Relaxed structures from a DFT study of a Si vacancy near the interface of SiO2 on relaxed Si0.5Ge0.5(001)

They can include metastable forms and reference structures, such as a clean host or a free molecule. Learned potentials proposed many of the starting structures, and made any amorphous part.

A periodic cell (Ge47H4O72Si88, charge +1, net moment 1 μB), relaxed in r2SCAN:
211
Lattice="11.1006 0 0 0 11.1006 0 0.0499 0.6202 30.3851" pbc="T T T"
O 10.537 5.509 0.136
O 11.007 0.389 0.335
O 5.434 9.201 0.4
Ge 6.723 1.173 0.538
Ge 1.728 7.344 0.487
O 3.609 10.99 0.451
Si 4.737 4.805 0.705
Si 6.664 6.319 0.748
Si 1.016 1.5 0.798
Si 9.98 10.304 0.813
Si 9.571 4.454 0.898
Si 5.9 8.335 1.713
Si 2.774 0.353 1.815
Ge 5.686 2.952 1.904
Si 2.886 5.758 1.892
Ge 0.153 8.597 1.933
Si 8.315 0.191 2.093
Ge 11.02 3.045 2.124
Si 8.258 5.671 2.316
Ge 4.276 7.215 3.225
Ge 4.176 1.631 3.28
Si 1.488 4.393 3.321
Ge 9.778 7.201 3.348
Si 7.044 9.758 3.304
Si 1.586 9.932 3.3
Ge 9.704 1.592 3.531
Si 6.99 4.19 3.53
Ge 5.593 0.135 4.633
Si 2.847 3.011 4.73
Ge 0.075 5.742 4.725
Ge 5.557 5.714 4.717
Si 2.87 8.557 4.711
Ge 0.19 0.147 4.811
Si 8.421 8.553 4.78
Si 8.364 2.943 4.931
Si 4.271 9.86 6.037
Si 4.164 4.381 6.123
Si 9.775 4.364 6.139
Ge 1.485 7.149 6.112
Ge 7.035 7.091 6.089
Si 9.78 9.91 6.149
Ge 6.967 1.494 6.165
Ge 1.675 1.559 6.263
Ge 0.088 2.962 7.536
Ge 5.529 2.953 7.495
Si 2.786 5.704 7.508
Si 8.358 5.681 7.542
Ge 0.053 8.528 7.532
Ge 5.583 8.536 7.521
Si 8.37 11.224 7.523
Ge 3.951 1.506 8.671
Ge 9.727 1.552 8.893
Si 6.978 4.303 8.89
Si 1.419 4.371 8.916
Ge 4.149 7.108 8.885
Ge 9.69 7.114 8.908
Si 6.991 9.89 8.895
Si 1.424 9.849 8.955
Si 2.758 2.951 10.229
Ge 5.463 11.242 10.173
Si 8.347 2.95 10.263
Ge 5.557 5.678 10.26
Ge 11.078 5.682 10.3
Si 2.789 8.492 10.299
Si 8.309 8.521 10.28
Ge 0.029 11.242 10.309
Ge 6.937 1.573 11.623
Si 4.142 4.305 11.627
Si 4.148 9.874 11.643
Si 9.666 9.866 11.642
Ge 1.441 1.588 11.691
Si 9.68 4.296 11.68
Ge 1.415 7.057 11.679
Ge 6.952 7.101 11.667
Ge 5.579 3.032 13.041
Si 8.3 5.664 13.024
Ge 11.052 8.475 12.993
Si 8.312 11.23 13.018
Si 2.833 11.258 13.025
Ge 11.114 2.992 13.108
Si 2.755 5.606 13.061
Ge 5.523 8.505 13.068
Si 1.376 9.878 14.26
Ge 4.244 1.57 14.421
Ge 9.664 1.566 14.444
Ge 9.691 6.993 14.411
Ge 4.059 7.067 14.441
Si 7.003 9.838 14.409
Si 6.922 4.438 14.496
Si 1.438 4.301 14.564
Si 2.604 8.502 15.705
Si 8.302 3.027 15.791
Si 8.367 8.458 15.76
Ge 0.05 11.206 15.754
Ge 5.696 11.235 15.816
Si 2.811 2.853 15.892
Ge 5.499 5.828 15.947
Ge 0.037 5.731 15.958
Si 10.172 9.4 16.95
Ge 3.728 10.233 16.851
Si 1.983 0.834 16.963
Si 0.819 7.748 17.084
Si 7.125 1.558 17.157
Si 4.209 4.251 17.238
Ge 9.804 4.145 17.316
Si 6.936 7.313 17.26
H 10.796 3.07 17.779
O 8.366 0.923 18.057
O 7.625 6.188 18.202
O 3.265 5.076 18.346
O 6.36 8.452 18.303
H 3.919 9.844 18.309
Si 5.478 2.622 18.414
O 9.781 9.835 18.492
O 1.81 0.728 18.622
O 1.045 7.647 18.728
O 4.311 1.529 18.797
Si 8.786 5.453 19.051
Si 8.897 10.998 19.194
Si 2.875 1.536 19.547
O 0.861 5.176 19.498
O 2.222 2.995 19.589
Si 2.348 4.576 19.593
O 9.822 6.596 19.577
O 6.132 3.103 19.816
Si 0.321 6.673 19.805
Si 6.529 9.093 19.788
O 7.562 10.331 19.828
O 9.827 0.663 20.294
O 8.088 4.761 20.345
O 5.082 9.616 20.324
Si 6.65 4.213 20.857
O 5.538 5.387 20.898
O 7.054 7.974 20.854
O 3.141 1.022 21.038
O 2.955 4.994 21.021
O 3.855 7.419 21.073
O 0.669 7.11 21.313
Si 4.161 5.906 21.552
Si 4.287 8.902 21.555
Si 10.388 11.391 21.778
O 2.993 9.73 22.025
O 9.917 9.864 21.988
O 0.889 11.424 22.038
Si 2.487 11.261 22.23
O 6.815 3.484 22.276
Si 6.819 7.963 22.463
O 5.389 8.699 22.75
O 9.697 1.246 22.872
Si 0.515 6.861 22.9
O 6.843 6.452 23.018
O 4.173 5.801 23.165
O 11.003 5.41 23.257
O 7.971 8.723 23.258
Si 9.524 9.085 23.337
O 10.552 7.883 23.524
O 1.929 7.05 23.647
O 3.034 0.651 23.671
Si 6.484 3.064 23.797
O 5.077 2.291 23.909
Si 9.196 1.951 24.232
O 9.73 3.448 24.213
O 7.586 1.994 24.29
Si 3.191 6.331 24.343
Si 10.078 4.968 24.509
Si 7.137 5.922 24.526
O 9.634 9.984 24.637
Si 3.99 1.424 24.728
O 6.51 4.432 24.683
O 8.737 5.851 24.688
O 2.761 5.064 25.231
O 3.936 7.412 25.281
O 3.074 2.473 25.54
O 9.734 1.24 25.584
O 6.516 6.988 25.587
O 4.686 11.538 25.826
O 10.893 5.095 25.894
Si 10.146 10.811 25.881
O 0.655 10.68 26.036
Si 3.159 3.903 26.266
Si 5.177 7.586 26.305
O 5.243 9.142 26.76
O 4.603 4.165 26.947
Si 4.506 10.549 27.108
O 9.471 10.207 27.229
O 2.916 10.337 27.34
Si 1.436 10.938 27.433
O 2.144 3.895 27.5
Si 10.628 5.073 27.477
O 4.955 6.695 27.642
O 1.347 1.41 27.74
O 9.126 5.592 27.819
O 10.811 3.568 28.092
Si 5.161 5.151 28.093
O 0.591 6.102 28.157
Si 1.181 2.901 28.3
O 6.715 4.729 28.261
O 5.06 11.162 28.53
Si 10.158 9.702 28.599
O 0.624 10.16 28.604
O 10.195 8.112 28.83
Si 7.991 5.421 28.951
Si 0.198 7.058 29.403
O 4.425 4.998 29.534
O 7.466 6.819 29.639
H 7.521 2.31 29.704
O 9.341 10.366 29.826
O 1.608 2.893 29.856
O 8.605 4.469 30.135
Si 5.115 11.278 30.164
H 2.82 8.962 30.373

A periodic cell (Ge47H4O72Si88, charge +2), relaxed in r2SCAN:
211
Lattice="11.1006 0 0 0 11.1006 0 0.0499 0.6202 30.3851" pbc="T T T"
O 10.517 5.525 0.141
O 10.99 0.383 0.341
O 5.417 9.197 0.404
O 3.593 10.982 0.446
Ge 6.704 1.165 0.522
Ge 1.717 7.334 0.469
Si 4.723 4.797 0.694
Si 6.653 6.308 0.736
Si 1.001 1.496 0.787
Si 9.965 10.292 0.803
Si 9.56 4.455 0.89
Si 5.89 8.324 1.705
Si 2.759 0.347 1.804
Ge 5.676 2.945 1.893
Si 2.874 5.752 1.881
Ge 0.144 8.585 1.917
Si 8.29 0.181 2.075
Ge 11.008 3.044 2.114
Si 8.243 5.665 2.313
Ge 4.264 7.204 3.22
Ge 4.166 1.622 3.269
Si 1.476 4.387 3.313
Ge 9.768 7.195 3.334
Si 7.029 9.75 3.298
Si 1.573 9.921 3.283
Ge 9.669 1.593 3.5
Si 6.975 4.183 3.523
Ge 5.577 0.126 4.628
Si 2.836 2.997 4.721
Ge 0.064 5.737 4.716
Ge 5.543 5.702 4.714
Si 2.867 8.559 4.7
Ge 0.149 0.136 4.761
Si 8.407 8.541 4.769
Si 8.353 2.94 4.924
Si 4.242 9.873 6.047
Si 4.148 4.364 6.123
Si 9.766 4.362 6.131
Ge 1.493 7.136 6.094
Ge 7.022 7.086 6.082
Si 9.761 9.91 6.13
Ge 1.597 1.547 6.2
Ge 6.961 1.481 6.154
Ge 5.53 2.94 7.482
Ge 0.085 2.959 7.527
Si 2.783 5.699 7.508
Si 8.356 5.684 7.531
Ge 0.052 8.522 7.493
Ge 5.582 8.543 7.509
Si 8.366 11.22 7.52
Ge 4.026 1.522 8.784
Ge 9.713 1.56 8.881
Si 6.979 4.303 8.889
Si 1.424 4.362 8.911
Ge 4.162 7.101 8.871
Ge 9.69 7.109 8.922
Si 6.995 9.886 8.895
Si 1.315 9.764 9.07
Ge 5.512 11.236 10.218
Si 2.759 2.963 10.252
Si 8.351 2.958 10.265
Ge 5.565 5.68 10.259
Ge 11.091 5.679 10.297
Si 2.842 8.498 10.306
Si 8.315 8.524 10.281
Ge 0.021 11.292 10.334
Si 4.157 4.317 11.638
Ge 1.457 1.604 11.723
Ge 6.963 1.591 11.65
Si 9.686 4.3 11.686
Ge 1.407 7.069 11.681
Ge 6.96 7.1 11.672
Si 4.173 9.887 11.671
Si 9.667 9.856 11.657
Si 8.311 5.668 13.03
Ge 11.063 8.484 13.009
Si 8.334 11.246 13.035
Si 2.847 11.265 13.043
Ge 5.59 3.043 13.054
Ge 11.12 3.005 13.123
Si 2.773 5.626 13.064
Ge 5.539 8.505 13.082
Si 1.388 9.886 14.272
Ge 4.258 1.578 14.43
Ge 9.701 6.991 14.421
Si 7.022 9.838 14.415
Ge 9.677 1.578 14.465
Si 6.934 4.446 14.508
Ge 4.075 7.075 14.456
Si 1.445 4.32 14.569
Si 2.615 8.512 15.716
Si 8.314 3.04 15.806
Si 8.382 8.46 15.767
Ge 0.062 11.21 15.764
Ge 5.713 11.246 15.817
Si 2.827 2.868 15.892
Ge 0.048 5.736 15.973
Ge 5.51 5.831 15.959
Ge 3.749 10.24 16.855
Si 1.996 0.848 16.962
Si 10.181 9.405 16.959
Si 0.832 7.755 17.094
Si 7.137 1.564 17.165
Ge 9.817 4.15 17.336
Si 4.219 4.259 17.253
Si 6.948 7.316 17.268
H 10.814 3.069 17.776
O 8.379 0.92 18.049
O 7.637 6.183 18.196
O 3.265 5.083 18.344
O 6.373 8.457 18.301
H 3.943 9.851 18.312
Si 5.489 2.626 18.426
O 9.785 9.836 18.496
O 1.825 0.73 18.613
O 1.056 7.657 18.732
O 4.317 1.539 18.801
Si 8.794 5.463 19.067
Si 8.901 11.001 19.2
O 0.864 5.189 19.498
Si 2.879 1.544 19.551
O 2.219 3 19.573
Si 2.348 4.582 19.597
O 9.829 6.613 19.572
O 6.164 3.103 19.814
Si 0.328 6.686 19.815
Si 6.535 9.095 19.793
O 7.562 10.338 19.824
O 9.834 0.67 20.29
O 5.083 9.61 20.317
O 8.098 4.775 20.359
Si 6.66 4.215 20.868
O 5.539 5.38 20.89
O 7.063 7.974 20.852
O 3.14 1.027 21.038
O 2.959 4.99 21.022
O 3.861 7.414 21.075
O 0.672 7.131 21.317
Si 4.167 5.901 21.556
Si 4.291 8.898 21.555
Si 10.39 11.395 21.779
O 2.998 9.729 22.018
O 9.902 9.872 21.983
O 0.891 11.415 22.031
Si 2.488 11.258 22.229
O 6.816 3.482 22.282
Si 6.824 7.956 22.464
O 5.397 8.701 22.745
O 9.707 1.258 22.866
Si 0.523 6.882 22.907
O 6.834 6.444 23.015
O 4.179 5.79 23.167
O 11.002 5.434 23.252
O 7.983 8.699 23.262
Si 9.526 9.096 23.34
O 10.582 7.919 23.541
O 1.944 7.054 23.641
O 3.035 0.65 23.668
Si 6.49 3.06 23.805
O 5.08 2.291 23.917
Si 9.202 1.962 24.226
O 9.717 3.466 24.188
O 7.592 1.988 24.291
Si 3.196 6.326 24.343
Si 10.075 4.98 24.498
Si 7.139 5.922 24.525
O 9.611 10.013 24.63
Si 3.989 1.422 24.727
O 6.523 4.429 24.69
O 8.741 5.87 24.682
O 2.751 5.06 25.227
O 3.94 7.402 25.285
O 3.067 2.467 25.538
O 9.756 1.264 25.58
O 6.519 6.985 25.589
O 4.68 11.531 25.824
O 10.888 5.088 25.887
Si 10.143 10.828 25.874
O 0.65 10.672 26.031
Si 3.15 3.898 26.259
Si 5.181 7.58 26.306
O 5.245 9.136 26.762
O 4.594 4.162 26.94
Si 4.5 10.538 27.1
O 9.464 10.225 27.223
O 2.911 10.321 27.337
Si 1.432 10.926 27.427
O 2.137 3.889 27.497
Si 10.618 5.057 27.466
O 4.96 6.691 27.647
O 1.35 1.398 27.741
O 9.116 5.577 27.813
O 10.8 3.552 28.082
Si 5.152 5.144 28.086
O 0.578 6.083 28.16
Si 1.174 2.891 28.288
O 6.702 4.712 28.269
O 5.049 11.153 28.527
Si 10.15 9.702 28.584
O 0.616 10.154 28.602
O 10.184 8.109 28.808
Si 7.982 5.407 28.943
Si 0.179 7.053 29.388
O 4.41 4.99 29.529
O 7.461 6.807 29.636
H 7.508 2.31 29.697
O 9.33 10.352 29.82
O 1.592 2.89 29.851
O 8.599 4.461 30.134
Si 5.098 11.269 30.154
H 2.816 8.956 30.375

A periodic cell (Ge47H4O72Si88, net moment 2 μB), relaxed in r2SCAN:
211
Lattice="11.1006 0 0 0 11.1006 0 0.0499 0.6202 30.3851" pbc="T T T"
O 10.454 5.548 0.126
O 10.954 0.406 0.339
O 5.363 9.208 0.42
O 3.53 10.993 0.443
Ge 6.643 1.181 0.529
Ge 1.684 7.354 0.483
Si 4.695 4.804 0.709
Si 6.616 6.323 0.744
Si 0.966 1.513 0.816
Si 9.932 10.311 0.816
Si 9.526 4.47 0.911
Si 5.853 8.327 1.719
Si 2.712 0.35 1.826
Ge 5.631 2.955 1.922
Si 2.852 5.774 1.88
Ge 0.106 8.596 1.931
Si 8.233 0.19 2.057
Ge 10.977 3.075 2.135
Si 8.199 5.675 2.326
Ge 4.232 7.207 3.239
Ge 4.125 1.619 3.293
Si 1.459 4.439 3.326
Si 6.986 9.762 3.307
Si 1.533 9.924 3.304
Ge 9.73 7.205 3.359
Ge 9.598 1.596 3.468
Si 6.939 4.192 3.551
Ge 5.533 0.106 4.641
Ge 0.033 0.142 4.703
Si 2.79 3.033 4.702
Ge 5.512 5.701 4.743
Si 2.855 8.557 4.707
Ge 0.035 5.781 4.76
Si 8.374 8.546 4.782
Si 8.326 2.946 4.933
Ge 1.438 1.59 6.075
Si 4.111 4.363 6.148
Ge 6.994 7.095 6.117
Si 4.156 9.906 6.115
Ge 6.926 1.482 6.153
Si 9.738 4.373 6.164
Ge 1.451 7.221 6.165
Si 9.747 9.891 6.156
Si 2.782 0.168 7.452
Ge 0.044 2.975 7.511
Ge 5.536 2.961 7.507
Si 2.75 5.72 7.522
Si 8.362 5.715 7.529
Ge 5.573 8.543 7.494
Si 8.341 11.214 7.513
Ge 0.127 8.718 7.674
Ge 4.12 1.53 8.891
Ge 9.775 1.474 8.868
Si 1.429 4.332 8.913
Si 7.003 4.307 8.869
Ge 9.74 7.149 8.88
Ge 4.1 7.165 8.874
Si 6.991 9.867 8.906
Ge 0.156 11.023 10.167
Si 8.387 2.917 10.274
Si 2.788 2.954 10.275
Ge 5.545 5.686 10.269
Ge 11.094 5.671 10.28
Si 8.324 8.492 10.276
Ge 5.572 11.233 10.28
Si 2.749 8.532 10.352
Ge 1.451 1.495 11.628
Si 9.715 9.833 11.611
Ge 7.012 1.55 11.678
Si 4.145 4.31 11.656
Si 9.709 4.282 11.671
Ge 1.431 7.041 11.681
Ge 6.965 7.082 11.667
Si 4.174 9.863 11.668
Si 8.32 5.64 13.025
Ge 11.061 8.444 13.007
Si 2.854 11.244 13.037
Si 8.393 11.216 13.036
Ge 0.038 2.94 13.075
Ge 5.609 3.024 13.051
Si 2.781 5.604 13.09
Ge 5.55 8.475 13.087
Si 1.396 9.854 14.264
Ge 4.265 1.563 14.425
Ge 9.703 6.968 14.422
Si 7.046 9.822 14.408
Ge 9.714 1.543 14.466
Si 6.945 4.422 14.506
Ge 4.077 7.059 14.464
Si 1.455 4.265 14.555
Si 2.63 8.493 15.723
Si 8.33 3.009 15.797
Si 8.388 8.437 15.776
Ge 0.09 11.184 15.774
Ge 5.724 11.22 15.806
Si 2.831 2.835 15.901
Ge 0.056 5.701 15.959
Ge 5.52 5.813 15.961
Ge 3.759 10.223 16.861
Si 2.017 0.813 16.98
Si 10.197 9.378 16.959
Si 0.842 7.724 17.087
Si 7.141 1.541 17.153
Si 4.222 4.239 17.246
Ge 9.819 4.131 17.331
Si 6.952 7.297 17.273
H 10.805 3.058 17.814
O 8.375 0.899 18.062
O 7.632 6.175 18.229
O 6.375 8.438 18.32
H 3.952 9.841 18.321
Si 5.5 2.613 18.414
O 3.277 5.059 18.362
O 9.801 9.814 18.506
O 1.837 0.713 18.643
O 1.065 7.628 18.737
O 4.337 1.526 18.828
Si 8.801 5.44 19.064
Si 8.914 10.979 19.195
O 0.871 5.165 19.525
Si 2.896 1.528 19.563
O 2.234 2.983 19.614
Si 2.36 4.564 19.608
O 9.834 6.588 19.587
O 6.171 3.099 19.81
Si 0.333 6.665 19.814
Si 6.547 9.08 19.799
O 7.585 10.314 19.845
O 9.844 0.656 20.29
O 5.101 9.608 20.341
O 8.109 4.761 20.373
Si 6.667 4.205 20.862
O 5.548 5.373 20.904
O 7.066 7.961 20.87
O 2.965 4.988 21.036
O 3.155 1.014 21.058
O 3.875 7.41 21.094
O 0.668 7.12 21.322
Si 4.175 5.893 21.565
Si 4.305 8.894 21.57
Si 10.397 11.39 21.777
O 3.008 9.718 22.038
O 9.901 9.872 21.995
O 0.898 11.4 22.045
Si 2.497 11.248 22.241
O 6.809 3.473 22.283
Si 6.828 7.947 22.477
O 5.406 8.696 22.767
O 9.72 1.265 22.861
Si 0.522 6.878 22.909
O 6.832 6.436 23.033
O 4.183 5.781 23.179
O 10.993 5.436 23.269
O 7.99 8.686 23.276
Si 9.53 9.095 23.351
O 1.945 7.044 23.641
O 10.593 7.925 23.551
O 3.036 0.64 23.684
Si 6.488 3.052 23.805
O 5.078 2.287 23.93
Si 9.201 1.964 24.218
O 9.693 3.475 24.186
O 7.59 1.972 24.278
Si 3.194 6.317 24.349
Si 10.066 4.983 24.516
Si 7.134 5.917 24.543
O 9.606 10.02 24.635
Si 3.986 1.418 24.744
O 6.531 4.416 24.697
O 8.735 5.879 24.701
O 2.741 5.054 25.232
O 3.931 7.399 25.29
O 3.06 2.468 25.543
O 9.755 1.273 25.573
O 6.504 6.977 25.602
O 4.679 11.532 25.84
O 10.876 5.078 25.903
Si 10.138 10.837 25.88
O 0.644 10.684 26.03
Si 3.14 3.896 26.274
Si 5.166 7.575 26.322
O 5.232 9.133 26.768
O 4.586 4.164 26.941
Si 4.486 10.537 27.12
O 9.455 10.244 27.225
O 2.893 10.312 27.319
Si 1.424 10.934 27.431
O 2.127 3.89 27.507
Si 10.601 5.053 27.488
O 1.357 1.407 27.735
O 4.936 6.685 27.654
O 9.096 5.567 27.818
O 10.79 3.542 28.083
Si 5.141 5.138 28.104
O 0.56 6.079 28.173
Si 1.165 2.891 28.309
O 6.693 4.716 28.258
O 5.013 11.152 28.542
Si 10.138 9.712 28.592
O 0.603 10.172 28.6
O 10.179 8.117 28.771
Si 7.965 5.408 28.961
Si 0.16 7.065 29.4
O 4.398 4.974 29.534
O 7.434 6.807 29.636
H 7.416 2.316 29.679
O 9.317 10.36 29.817
O 1.575 2.889 29.865
O 8.576 4.457 30.142
Si 5.047 11.283 30.182
H 2.759 8.978 30.347

A periodic cell (Ge47H4O72Si88), relaxed in r2SCAN:
211
Lattice="11.1006 0 0 0 11.1006 0 0.0499 0.6202 30.3851" pbc="T T T"
O 10.428 5.569 0.109
O 10.938 0.394 0.346
O 5.35 9.211 0.433
O 3.517 10.996 0.423
Ge 6.633 1.17 0.521
Ge 1.684 7.334 0.475
Si 4.696 4.784 0.69
Si 6.615 6.312 0.716
Si 0.952 1.502 0.811
Si 9.92 10.295 0.82
Si 9.521 4.474 0.893
Si 5.87 8.31 1.703
Si 2.706 0.34 1.814
Ge 5.63 2.945 1.918
Si 2.854 5.741 1.862
Ge 0.102 8.576 1.92
Si 8.211 0.18 2.054
Ge 10.969 3.083 2.116
Si 8.185 5.664 2.315
Ge 4.267 7.16 3.199
Ge 4.124 1.602 3.286
Si 1.463 4.41 3.324
Ge 9.727 7.187 3.347
Si 6.987 9.744 3.318
Si 1.536 9.906 3.279
Ge 9.57 1.615 3.433
Si 6.94 4.177 3.549
Ge 0.015 0.164 4.629
Si 2.891 8.51 4.632
Si 2.793 3.003 4.71
Ge 0.027 5.751 4.741
Ge 5.522 11.193 4.651
Ge 5.524 5.677 4.75
Si 8.391 8.531 4.786
Si 8.317 2.941 4.944
Ge 1.416 1.551 6.056
Ge 7.006 7.081 6.125
Ge 1.501 7.178 6.083
Si 4.131 9.855 6.088
Si 9.781 9.92 6.111
Ge 6.933 1.456 6.165
Si 4.12 4.332 6.155
Si 9.742 4.361 6.176
Si 2.521 10.985 7.407
Ge 0.047 2.948 7.517
Ge 5.483 2.878 7.526
Si 2.763 5.709 7.516
Si 8.418 5.754 7.549
Ge 5.566 8.529 7.494
Ge 0.39 8.884 7.491
Si 8.373 11.199 7.521
Ge 3.971 1.377 8.856
Ge 9.812 1.439 8.908
Si 1.432 4.324 8.905
Si 6.994 4.299 8.867
Ge 4.063 7.191 8.892
Ge 9.879 7.274 8.854
Si 6.993 9.862 8.897
Si 2.772 2.922 10.265
Si 8.388 2.912 10.276
Ge 5.534 5.694 10.268
Ge 11.116 5.695 10.269
Si 8.366 8.524 10.264
Ge 0.199 11.028 10.305
Ge 5.542 11.213 10.264
Si 2.681 8.589 10.369
Si 4.139 4.297 11.641
Ge 6.985 7.094 11.641
Ge 1.44 1.542 11.701
Ge 6.986 1.55 11.665
Si 9.704 4.304 11.659
Ge 1.434 7.046 11.704
Si 4.164 9.861 11.683
Si 9.696 9.86 11.666
Si 8.316 5.651 13.021
Ge 11.05 8.444 13.027
Ge 0.023 2.985 13.105
Ge 5.599 3.025 13.051
Si 2.782 5.597 13.093
Ge 5.557 8.475 13.08
Si 8.356 11.23 13.059
Si 2.86 11.259 13.06
Si 1.392 9.862 14.27
Ge 4.266 1.57 14.446
Ge 9.694 6.968 14.435
Si 7.027 9.825 14.425
Ge 9.693 1.566 14.471
Si 6.938 4.43 14.502
Ge 4.084 7.058 14.46
Si 1.45 4.285 14.578
Si 2.628 8.496 15.721
Si 8.316 3.022 15.808
Si 8.381 8.441 15.783
Ge 0.079 11.198 15.77
Ge 5.711 11.219 15.828
Si 2.824 2.844 15.915
Ge 0.049 5.713 15.977
Ge 5.518 5.816 15.966
Ge 3.742 10.226 16.874
Si 2.004 0.821 16.985
Si 10.192 9.39 16.956
Si 0.838 7.738 17.09
Si 7.131 1.545 17.16
Ge 9.811 4.138 17.341
Si 4.218 4.246 17.256
Si 6.948 7.3 17.28
H 10.793 3.062 17.824
O 8.371 0.91 18.067
O 7.625 6.181 18.241
O 6.368 8.442 18.324
H 3.927 9.842 18.336
Si 5.493 2.617 18.422
O 3.275 5.069 18.373
O 9.798 9.823 18.504
O 1.824 0.723 18.648
O 1.058 7.646 18.74
O 4.326 1.536 18.837
Si 8.797 5.448 19.074
Si 8.91 10.986 19.195
O 0.869 5.182 19.533
Si 2.884 1.537 19.567
O 2.221 2.993 19.62
Si 2.353 4.574 19.615
O 9.829 6.6 19.596
O 6.177 3.096 19.814
Si 0.328 6.683 19.818
Si 6.545 9.084 19.802
O 7.583 10.318 19.846
O 9.844 0.659 20.29
O 5.101 9.611 20.348
O 8.108 4.767 20.384
Si 6.667 4.203 20.868
O 5.543 5.366 20.907
O 7.065 7.964 20.873
O 2.958 4.991 21.046
O 3.143 1.02 21.061
O 3.879 7.408 21.097
O 0.665 7.145 21.324
Si 4.174 5.891 21.57
Si 4.306 8.893 21.573
Si 10.393 11.389 21.776
O 3.008 9.716 22.038
O 9.884 9.875 21.998
O 0.893 11.387 22.047
Si 2.492 11.244 22.241
O 6.81 3.467 22.287
Si 6.827 7.943 22.479
O 5.406 8.695 22.772
O 9.724 1.272 22.858
Si 0.523 6.896 22.91
O 6.828 6.43 23.03
O 4.184 5.78 23.185
O 10.986 5.455 23.258
O 7.991 8.671 23.285
Si 9.525 9.101 23.358
O 1.948 7.05 23.639
O 10.606 7.947 23.566
O 3.034 0.635 23.683
Si 6.491 3.046 23.809
O 5.083 2.277 23.934
Si 9.207 1.971 24.214
O 9.691 3.485 24.168
O 7.596 1.969 24.284
Si 3.19 6.315 24.351
Si 10.065 4.991 24.504
Si 7.133 5.914 24.54
O 9.585 10.036 24.637
Si 3.984 1.413 24.742
O 6.536 4.412 24.698
O 8.735 5.885 24.699
O 2.729 5.051 25.228
O 3.926 7.391 25.298
O 3.055 2.465 25.533
O 9.775 1.289 25.569
O 6.503 6.972 25.6
O 4.671 11.525 25.841
O 10.883 5.077 25.889
Si 10.136 10.848 25.878
O 0.64 10.672 26.027
Si 3.137 3.893 26.265
Si 5.166 7.567 26.323
O 5.232 9.125 26.768
O 4.589 4.161 26.919
Si 4.482 10.526 27.117
O 9.45 10.267 27.227
O 2.89 10.295 27.317
Si 1.424 10.926 27.426
O 2.136 3.884 27.509
Si 10.605 5.043 27.472
O 1.369 1.402 27.719
O 4.942 6.675 27.657
O 9.099 5.554 27.799
O 10.793 3.53 28.062
Si 5.146 5.122 28.089
O 6.698 4.697 28.239
O 0.56 6.066 28.167
Si 1.167 2.882 28.298
O 5.01 11.14 28.538
Si 10.135 9.717 28.585
O 0.599 10.182 28.604
O 10.187 8.119 28.737
Si 7.969 5.391 28.941
Si 0.156 7.064 29.381
O 4.405 4.941 29.518
O 7.44 6.791 29.614
H 7.414 2.306 29.675
O 9.309 10.342 29.82
O 1.559 2.875 29.858
O 8.582 4.444 30.125
Si 5.038 11.278 30.177
H 2.764 8.958 30.35
